Computed values

* 2H-gallium(III) phosphide: revPBE E − EZB 9.53 meV per atom